We ran HSE06 ΔSCF on r2SCAN+rVV10 geometries on a Hf atom (in C6H16HfN2; bonded to 2 N, and to 3 O of the surface) of the adsorbed product of the step O-H* + O-Hf(NEtMe)3* → (O)2Hf(NEtMe)2* + HNEtMe (earlier: Hf(NEtMe)4 binds at O-H and loses NEtMe as HNEtMe) on hydroxylated m-HfO<sub>2</sub>(001) at a bridging OH coverage of 7.6 nm⁻² (coverage 0.95 per nm²) (remark: not checked against measurements; the product may have lower forms; less sure for a transition metal in a compound) and found that its core-level Hf 4f7/2 binding-energy shift (relative to Hf bonded to 4 N in gaseous Hf(NEtMe)4) is 0.73 eV.

We ran ωB97M(2)//PBE0-D3(BJ) on the gas-phase reaction Fe(dmbd)(CO)3 → Fe(dmbd)(CO)2 + CO (dmbd: 2,3-dimethylbutadiene) (remark: this method missed its lab check; far from the other functionals; a ground state's spin is unsure) and found that its bond dissociation enthalpy at 298 K is 333.9 kJ/mol.

We ran r2SCAN+rVV10 with PBEsol's Born charges and ε∞ on rutile-type TiO<sub>2</sub> ((001) film at -3% biaxial strain, space group P42/mnm, the ideal rutile cell's axes a ≤ b, single domain at 0 K and fixed strain) (remark: this method missed its lab check; undoped rutile TiO2 comes out much too soft) and found that its permittivity between fields of ±1 MV/cm (normal to the film) is 215, its polarization induced by 1 MV/cm (normal to the film) is 18.96 μC/cm² and its energy density stored at 1 MV/cm (normal to the film) is 8.99 J/cm³.

We ran r2SCAN+rVV10 on RP Sr<sub>5</sub>Ti<sub>4</sub>O<sub>13</sub> ((001) film at -3% biaxial strain, space group Ccce, the ideal Ruddlesden-Popper cell's axes a ≤ b) (remark: not checked against measurements) and found that its lattice constant a is 3.776 Å, its lattice constant b is 3.776 Å, its lattice constant c is 36.814 Å, its volume per formula unit is 262.45 Å³ and its mean bond angle at the anions that join octahedra is 168.9 degrees.

When wet-chemical scission of the organosilicate low-k model compound SiF<sub>3</sub>–CH<sub>3</sub> at its Si–C bond by OH⁻ plus N(CH<sub>3</sub>)<sub>4</sub>⁺ in aqueous medium (3 further explicit waters, etchant at 1 mol/L, its parts already together, associative path) is calculated with r2SCAN-D4/SMD//B3LYP-D4 (remark: this method missed its lab check; the change with temperature is unreliable), the log10 of the Eyring rate per bond in s⁻¹ (80 °C, 1 mol/L of preassociated etchant) is -6.8.

We ran ωB97M-V/SMD//B3LYP-D4 with 12 explicit outer waters and a learned potential's vibrations on the aqueous conversion of [Ce(HO2)2(OH)(H2O)3] (capped trigonal prismatic, doublet, ligand bound by 2 O and 1 OH, protonated at O and coordinated O) to [Ce(HO2)2(OH)(H2O)2] (pentagonal bipyramidal, doublet, ligand bound by 2 O and 2 OH, protonated at coordinated O ×2) (balanced by liquid water; ligand, in any protonation state: peroxide) (remark: not checked against measurements; unsure by about 10 kJ/mol) and found that its standard Gibbs energy change at 25 °C is 25.0 kJ/mol.

When the reaction Pt(CH3)(Cp)* → Pt(CH3)* + (Cp)* on Si-terminated PtSi(011) (axes b < a < c) is calculated with harmonic transition-state theory on rev-vdW-DF2 (remark: this method missed its lab check on barriers; the surface itself rearranges), the log10 of the forward rate constant in s⁻¹ (200 °C) is 9.6, the log10 of the forward rate constant in s⁻¹ (300 °C) is 10.4 and the log10 of the forward rate constant in s⁻¹ (400 °C) is 11.0.

When gaseous MgFCl⁺ (doublet, cation of: chlorofluoromagnesium) is calculated with ωB97X-D3(BJ), the harmonic wavenumber (mode 1 of 4 in ascending order) is 42 cm-1, the harmonic wavenumber (mode 2 of 4 in ascending order) is 54 cm-1, the harmonic wavenumber (mode 3 of 4 in ascending order) is 251 cm-1 and the harmonic wavenumber (mode 4 of 4 in ascending order) is 820 cm-1.

We ran HSE on Eu-substituted m-phase Hf<sub>0.5</sub>Zr<sub>0.5</sub>O<sub>2</sub> (P21/c) with a Eu cation fraction of 18.8% and a compensating O-vacancy fraction of 4.69% (stress-free, one quasi-random Hf13Zr13Eu6O61 cell) and found that its mean static permittivity (at fixed strain) is 18.0, its lowest principal static permittivity (at fixed strain) is 16.0, its middle principal static permittivity (at fixed strain) is 18.5 and its highest principal static permittivity (at fixed strain) is 19.4.

We ran r²SCAN on an O atom (bonded to 1 In, 1 Ga and 2 Zn; 3.23 Å from the defect) at an O vacancy holding one H (charge +1; as H on metal; the missing O was bonded to 2 In, 1 Ga and 1 Zn; nearest metals Ga at 1.8 Å, In at 2.2 Å, In at 2.6 Å, Zn at 3.6 Å and Zn at 3.7 Å) in InGaZnO<sub>4</sub> in a low-density amorphous state at 5.53 g/cm³ (remark: not checked against measurements; a learned potential made the glass; includes a lasting rearrangement of the glass; without the cell's charged background, about 0.2 eV higher per unit of positive charge; with the core hole its sign may differ) and found that its initial-state O 1s binding-energy shift (relative to its element's mean in the defect-free film) is 0.22 eV and its initial-state O 1s binding-energy shift (relative to the same atom without the defect) is 0.17 eV.

When a substitutional Cr dopant in diamond cubic silicon (neutral, 2 unpaired electrons, 1e20 defects/cm³) is calculated with HSE06 (partly with r2SCAN force constants) + T-matrix and Boltzmann transport (remark: the same calculation in r2SCAN missed its lab check; leaves out scattering by the defect's spin or reorientation; from a small supercell, whose images affect the defect strongly), the mean phonon-defect scattering rate from the force-constant change alone (1 THz) is 0.19 ns⁻¹, the mean phonon-defect scattering rate from the force-constant change alone (1.5 THz) is 1.1 ns⁻¹, the mean phonon-defect scattering rate from the force-constant change alone (2 THz) is 4.5 ns⁻¹, the mean phonon-defect scattering rate from the force-constant change alone (3 THz) is 230 ns⁻¹, the mean phonon-defect scattering rate from the force-constant change alone (4 THz) is 150 ns⁻¹ and the mean phonon-defect scattering rate from the force-constant change alone (6 THz) is 110 ns⁻¹.

We ran GGA-PBEsol on the B step (close-packed, with a triangular microfacet) on the (111) surface of CoSi2 (fluorite structure, unreconstructed, terrace ending in a whole Si-Co-Si layer, one layer high, from the vicinal (110) surface with terraces 4.3 Å wide, lowest-energy edge termination in PBEsol at midway chemical potentials, whose least coordinated atom is Co with 6 neighbours, stoichiometric, for the Co atom with 6 neighbours within 2.76 Å) and found that its outward displacement from the bulk site (normal to the vicinal surface) is 0.03 Å, its mean change in its bond lengths from the bulk is 0.0 % and its centre of its occupied d states (relative to the Fermi level) is -1.96 eV.

We ran transition-state theory on rev-vdW-DF2//r2SCAN+rVV10 on the reaction O-H* + MoCl5 → O-MoCl4* + HCl at a full inhibitor layer of ethanol (bound by EtOH + OH* → C2H5O* + H2O; 3.4 per nm²), less one molecule per cell, on amorphous SiO2 with 4.1 OH per nm² (1.45 nm² cell, gas at 10 Pa) (remark: not checked against measurements; from a constrained structure, not a true saddle; one patch of a glass that a learned potential made; the slab has a lower form; with estimated vibrations) and found that its log10 of the net rate per site in s⁻¹, ignoring competing reactions (250 °C) is 1.6, its log10 of the net rate per site in s⁻¹, ignoring competing reactions (400 °C) is 1.1 and its log10 of the net rate per site in s⁻¹, ignoring competing reactions (550 °C) is 0.9.

We ran transition-state theory on HSE06-D3(BJ)//r2SCAN+rVV10 on the reaction [C6H5S]* + MoO2Cl2 → Cl* + [C6H5S]MoO2Cl at a full inhibitor layer of benzenethiol (bound by PhSH + OH* → C6H5S* + H2O; 2.7 per nm²) on a-Al<sub>2</sub>O<sub>3</sub> (7.2 OH/nm²) (1.11 nm² cell, gas at 10 Pa) (remark: not checked against measurements; one patch of a glass that a learned potential made; the slab has a lower form; with estimated vibrations) and found that its Arrhenius activation energy of desorption of the gaseous product (400 °C) is 1.39 eV and its log10 of the rate constant of desorption of the gaseous product in s⁻¹ (400 °C) is 7.9.

When [Pd(NH<sub>3</sub>)<sub>2</sub>(H<sub>2</sub>O)<sub>2</sub>]2+ = [Pd(NH<sub>3</sub>)<sub>2</sub>(OH)(H<sub>2</sub>O)]+ + H+ (aqueous) is calculated with r2SCAN-D4/SMD//B3LYP-D4 with no outer waters and a literature proton hydration energy (remark: the same calculation in ωB97M-V/SMD missed its lab check; the method's mean absolute error on like measurements is 4.0 log units), the pKa at 25 °C is 3.0.

We ran r2SCAN ΔSCF on r2SCAN+rVV10 geometries on a C atom (bonded to 3 H and C) of intact adsorbed MeCHO on clean (110) surface of tungsten (coverage 0.88 per nm²) (remark: not checked against measurements) and found that its core-level C 1s binding-energy shift (relative to C bonded to 3 H and C in gaseous MeCHO, after adding the adsorbate-free surface's work function) is -1.79 eV, its initial-state part of the C 1s shift (relative to C bonded to 3 H and C in gaseous MeCHO, after adding the adsorbate-free surface's work function) is 0.73 eV and its final-state (screening) part of the C 1s shift (relative to C bonded to 3 H and C in gaseous MeCHO, after adding the adsorbate-free surface's work function) is -2.52 eV.

When the aqueous half-reaction [CeO(H2O)6]²⁺ + 2 H2O + H⁺ + e⁻ ⇌ [Ce(OH)(H2O)8]²⁺ is calculated with PBE0-D3(BJ)/SMD//B3LYP-D4 with 12 explicit outer waters (remark: the method's mean absolute error on like measurements is 0.19 V), the standard reduction potential vs SHE is 1.47 V.

We ran detailed balance with unit sticking on rev-vdW-DF2 on surface-bound C<sub>2</sub>H<sub>6</sub> on aluminum-terminated θ-CuAl<sub>2</sub>(001) (remark: this method missed its lab check on binding energies) and found that its log10 of the desorption rate constant in s⁻¹ (200 °C) is 11.8, its log10 of the desorption rate constant in s⁻¹ (300 °C) is 12.0 and its log10 of the desorption rate constant in s⁻¹ (400 °C) is 12.1.

When Se on the N site in 2H-aluminum nitride (charge +1, atom: N with 5 Al at 1.92 to 2.48 Å, 4.8 Å from the defect) is calculated with HSE06 ΔSCF on r2SCAN geometries (remark: such values missed their lab check), the core-level N 1s binding-energy shift (relative to the perfect crystal) is 0.72 eV.

We ran LAK ΔSCF on r2SCAN geometries on a Hf atom (bonded to 6 O at 2.06 to 2.19 Å; 2.6 Å from the defect's centre; 2.9 Å into the monoclinic HfO2(010) from the electrode's outer plane) at interstitial H (2.2 Å into the monoclinic HfO2(010) from the electrode's outer plane) in a stack of stack of HfO<sub>2</sub> (monoclinic, (010) orientation) between TiN(001) electrodes with its oxygen content raised by 3.7 atoms/nm² (remark: atoms' shifts narrowly missed their lab check; one small model of the interface; a final state screened by an electron from the metal, up to 1 eV under the poorly screened one; the frozen core made Hf's shifts 21% too large in test molecules) and found that its core-level Hf 4f binding-energy shift (relative to the same atom without the defect) is 0.35 eV.

When Al on the Si site in 3C-silicon carbide is calculated with r²SCAN, the Bader charge of the Al atom (defect charge -1) is 2.40 e.

We ran rev-vdW-DF2 on the surface reaction OCHNCH(O)CO_ads → OCHNCHCO_ads + O_ads on single-crystal Cu(111) and found that its C-O distance in the transition state (breaking bond) is 1.96 Å, its magnitude of the transition state's imaginary frequency (rigid slab) is 328 cm-1, its net Bader charge on the adsorbate in the transition state is -1.60 e and its zero-point correction to the forward barrier is -0.06 eV.

When the reaction SiH3Cl(g) → SiH3* + Cl* (dissociative adsorption) at two bonded surface atoms (bare Ge and bare Ge) on H-covered Ge(110) surface, apart from the reacting sites (1.36 nm² cell) is calculated with RPBE//r2SCAN+rVV10 (remark: not checked against measurements), the adsorption energy before reaction (negative if bound) is 0.20 eV and the reaction energy (from the separated reactants to the product) is -0.61 eV.

When the reaction Ru(EtCp)2 → C14H17Ru* + H* (by C-H scission, on the surface's metal atoms; Ru(EtCp)2 = bis(ethylcyclopentadienyl)ruthenium) at a full inhibitor layer of acetylacetone (enol) (bound by Hacac → C5H7O2* + ½ H2; 3.4 per nm²), less one molecule per cell, on bare TiN(100) (1.78 nm² cell) is calculated with r2SCAN+rVV10 (remark: not checked against measurements; a product has no bond to the surface, and might desorb), the reaction energy (from the separated reactants to the adsorbed products) is 0.90 eV.